Pt<sub>2</sub>Ba<sub>3</sub> [P-3m1, trigonal] / r2SCAN+rVV10 / bulk modulus: 20 GPa / shear modulus: 8 GPa / Young's modulus: 20 GPa
Rh<sub>3</sub>Nb [I4/mmm, tetragonal] / PBE / magnetic moment: 0.00 μB/atom
WSe<sub>3</sub>Cl [P-1, triclinic] / r2SCAN+rVV10 / magnetic moment: 0.00 μB/atom
GaN: GaN with 1 C added and 2 N removed, in charge state −1, structure 02eafc / our DFT code (PBEsol) / energy from the start: 0.25 eV
B-doped Si (10^18.7 cm⁻³) grown at 450 °C / VASP (PBEsol with hybrid band edges) (remark: an upper limit) / log10 of the compensating charge per cm³: 12
Hf2CS MAX phase [P63/mmc], (0001) surface / r2SCAN+rVV10 / surface energy: 1.91 J/m2
(211) RaKAs surface [F-43m, cubic] / r2SCAN+rVV10 (remark: may be polar) / surface energy: 0.56 J/m2
Ni4Ga3Ge [R3] / r2SCAN / formation energy: -0.36 eV/atom
L21 AlZrNi<sub>2</sub> / PBE / magnetic moment: 0.00 μB/atom
BaHF [Pnma, orthorhombic] / a fit to the RPA's screening (on r2SCAN's bands) / inverse range of the screening: 1.28 Å⁻¹
TmB2C2 [P4/mbm] / r2SCAN / density: 7.29 g/cm³ / energy above competing phases: -9 meV/atom / states at Fermi level: 0.17 per eV per atom
zinc-doped CuGaSe<sub>2</sub> containing 27 mol% CuGaS<sub>2</sub>, with a dopant concentration of 10^16.1 cm⁻³, after growth in 10^−1 bar of hydrogen at 950 °C, copper share 1 and anion share 1 followed by annealing at 225 °C / HSE (33% exact exchange) defect energies with mass action (remark: hydrogen from H2 or its compound with the anion, whichever gives it the lower chemical potential) / log10 of the compensating charge per cm³: 17.64 / supersaturation: -1.18 eV
LAU-type SiO<sub>2</sub> containing 6 sulfur bridges / PBE perturbation theory / refractive index: 1.564
VCrO<sub>5</sub> [C2, monoclinic] / r2SCAN / magnetic moment: 0.00 μB/atom
Si: the Si(001) surface with 1 As, 2 B and 2 H added, structure b813aa / r2SCAN / energy from the start: -1.27 eV
Pd<sub>6</sub>P [I4/mmm, tetragonal] / r2SCAN / formation energy: -0.32 eV/atom